Simulation summary

Within r²SCAN, a neutral As vacancy (site 1 of 3) in In7As5Sb2 (Immm) (28-atom cell) is found to have an average outward breathing displacement of the defect's nearest neighbours of 0.224 Å and a largest displacement magnitude among host-lattice atoms of 0.265 Å.
tetragonal Fe₂IrAl₃ (#123) was studied in PBEsol+DMFT, where its largest paramagnetic-state d-shell local moment at long times equals 0.506 Bohr magnetons, its largest instantaneous d-electron local moment equals 1.690 Bohr magnetons and its quasiparticle mass renormalisation equals 1.621.
A neutral gold self-interstitial (Auᵢ) in tetragonal Sr₈Pd₅Au (#82) (28-site supercell, all Δμ = 0 relative to the elemental phases) was studied in PBEsol (remark: doubtful: the cell, or its vacuum, may be too small for this result), where its defect formation enthalpy ΔH_f equals -0.60 eV.
Within PBEsol, Nb4InC2Bi (P-6m2) (remark: without LO-TO splitting) is found to have an ω_max(Γ) of 637 cm-1.
rhombohedral LiAuBr₂ (#166) was studied in LDA, where its electron effective mass equals 0.39 m₀.
Within LDA, the (112̄0) surface plane of trigonal YGaGe (#156) (d_slab = 6.2 Å) (remark: doubtful: the cell's symmetry or starting geometry may have kept it from a lower structure) is found to have a mean density of states in a window of roughly ±0.2 eV centred on E_F of 0.605 states/eV per atom.
orthorhombic Zr₄ZnInC₂ (#38) was studied in r²SCAN, where its V/N equals 17.8 Å³ per atom.
Within r2SCAN-L, cubic CeO (cerium monoxide) (#225) is found to have a mean density of states in a window of roughly ±0.2 eV centred on E_F of 1.131 states/eV per atom and an average electron speed at the Fermi level of 1.756 10⁵ m/s.
Within HSE06, the (100) surface of ScSeS (P21) (14.7 Å film) (remark: doubtful: it includes the strain energy of another functional's geometry) is found to have a specific surface energy of 0.51 J/m^2.
A substitutional palladium impurity at the germanium site (Pd_Ge) (site 1 of 2) in orthorhombic ordered Zr₀.₅Ti₀.₅GeO₄ (#35) (1 of 4 replaced) was studied in GW (G0W0 from HSE06), where its calculated largest eigenvalue gap in the neighborhood of the Fermi level equals 3.071 eV and its calculated energy gap between occupied and unoccupied states equals 3.071 eV.
tetragonal Y₃Zn₂Ga (#123) was studied in HSE06 (remark: doubtful: it includes the strain energy of another functional's geometry), where its ΔE_f equals -0.50 eV/atom.
Within PBEsol, orthorhombic La₅CoAu₂ (#55) is found to have a ΔE_f of -0.45 eV/atom.
Within PBEsol, Hf substituting for Y in NaYPO4F (C2/m) (1 in 4) (remark: doubtful: differences from other cells or methods may come from unequal k-meshes, smearings or other settings) is found to have a largest local magnetic moment (spin contribution) of 0.433 Bohr magnetons.
Within N12, tetragonal TaNbIn (#107) is found to have a calculated bandgap energy of 0.00 eV.
A substitutional selenium impurity at the nitrogen site (Se_N) in cubic Ta₃Zn₂N (#213) (1 of 4 replaced) was studied in r²SCAN, where its lattice parameter a equals 7.097 Å, its average distance from the dopant site to its 6 nearest neighbors equals 2.433 Å and its atomic volume change ΔΩ/Ω_0 equals 6.418 %.
Within r²SCAN, a neutral Zr vacancy (next to 3 C and 3 N) in HfZrCN (P3m1) (32-atom cell, from the pure elements) is found to have a defect formation enthalpy ΔH_f of 6.80 eV.
The (001) surface plane of orthorhombic MnCo₂ (#63) (d_slab = 5.8 Å) was studied in PBEsol (remark: doubtful), where its total magnetic moment per atom equals 0.20 μ_B/atom.
Within r²SCAN, a substitutional cobalt impurity at the nickel site (Co_Ni) in tetragonal SrLaNiO₄ (#107) (1 of 5 replaced) is found to have a substitution energy E_sub of -0.43 eV.
The (110) surface plane of tetragonal Mo₅Pt₄ (#139) (d_slab = 11.8 Å) was studied in PET-OMAD-S (machine-learned potential), where its specific surface energy equals 2.31 J/m^2.
Within MACE-MPA-0 (machine-learned potential), a neutral selenium vacancy defect (Vac_Se) (next to 2 Cd and 2 Mg) in triclinic ordered Mg₀.₂Cd₀.₈S₀.₆Se₀.₄ (#1) (30-site supercell, all Δμ = 0 relative to the elemental phases) is found to have a defect formation enthalpy ΔH_f of 3.20 eV.
A neutral zirconium vacancy defect (Vac_Zr) (site 2 of 2) in monoclinic Zr₂Ta₂WC₅ (#8) (30-site supercell, all Δμ = 0 relative to the elemental phases) was studied in optB88-vdW (remark: doubtful: it includes the strain energy of another functional's geometry), where its defect formation enthalpy ΔH_f equals 5.96 eV.
Within r2SCAN+SOC, the (110) surface plane of cubic Ta₂MnFe (#225) (d_slab = 4.3 Å) is found to have a specific surface energy of 2.56 J/m^2.
Within PBEsol, a substitutional rhodium impurity at the platinum site (Rh_Pt) in tetragonal PtNi₃CuAl₃ (#99) (1 of 4 replaced) is found to have a mean density of states in a window of roughly ±0.4 eV centred on E_F of 0.438 states/eV per atom.
Within r²SCAN, a substitutional bismuth impurity at the zinc site (Bi_Zn) in zinc-blende ZnTe (1 of 27 replaced) is found to have a calculated largest eigenvalue gap in the neighborhood of the Fermi level of 1.415 eV and a calculated energy gap between occupied and unoccupied states of 0.000 eV. Measurements on undoped ZnTe (F-43m) find a band gap of 2.28 eV (298 K).
A neutral silicon vacancy defect (Vac_Si) (site 4 of 10) in monoclinic ordered Ge₀.₅Si₆.₅C (#8) (supercell of 32 atoms) was studied in HSE06 (remark: doubtful: a label or description may not fit the structure that was computed), where its mean density of states in a window of roughly ±0.4 eV centred on E_F equals 0.092 states/eV per atom.
The (112̄0) surface plane of rhombohedral HfTa₂MoC₃ (#160) (d_slab = 4.7 Å) was studied in PBEsol, where its specific surface energy equals 3.48 J/m^2.
Within r2SCAN+rVV10, the (0001) surface plane of rhombohedral MgNiO₃ (#148) (d_slab = 4.5 Å) is found to have an ionization potential (IP) of 4.67 eV.
rhombohedral Sc₄IrCu₂Zn (#166) was studied in r2SCAN+D3(BJ)-ATM, where its mean density of states in a window of roughly ±0.2 eV centred on E_F equals 0.631 states/eV per atom.
Within r²SCAN, a substitutional zinc impurity at the aluminum site (Zn_Al) in hexagonal BaAl₂O₄ (barium aluminum oxide) (#182) (1 of 12 replaced) is found to have a lattice parameter a of 5.213 Å, a c-axis length of 8.939 Å, an average distance from the dopant site to its 4 nearest neighbors of 1.898 Å and an atomic volume change ΔΩ/Ω_0 of 0.871 %.
Within PBEsol, tetragonal La₅InSe₄ (#87) is found to have a second-order elastic constant C33 of 167.8 GPa, a second-order elastic constant C44 of 17.61 GPa, a polycrystalline Poisson's ratio ν (Hill average) of 0.289, a polycrystalline longitudinal sound velocity of 4.135 km/s, a transverse sound velocity v_t of the polycrystalline aggregate of 2.251 km/s and a Debye characteristic temperature from elastic data of 244.5 K.
A neutral palladium vacancy defect (Vac_Pd) (site 2 of 4) in orthorhombic Ba₂Pd₃As₃ (#71) (supercell of 32 atoms) was studied in GAM, where its mean density of states in a window of roughly ±0.4 eV centred on E_F equals 0.332 states/eV per atom.
Within r2SCAN-L, a neutral zinc-on-magnesium antisite defect (Zn_Mg) (next to 7 Mg, 1 Y and 6 Zn) in monoclinic Mg₇YZn₅ (#8) (supercell of 26 atoms) is found to have a mean density of states in a window of roughly ±0.4 eV centred on E_F of 0.326 states/eV per atom.